Simulation summary

V_O near the Al2SiO5/GaN(0001) interface, interface 2: N-polar GaN (000-1) vs. amorphous Al2SiO5, site 3.3 Å inside the Al2SiO5, bonded to 1 Al + 1 Si / TASK (remark: one site in one model; shallow levels aren't counted; a nearby site is lower; a lower state of another sort isn't counted; includes a wider rearrangement of the stack; a lower structure may be missing) / stable charge with the Fermi level at the VBM of GaN 2 e / stable charge with the Fermi level at the CBM of GaN 0.00 e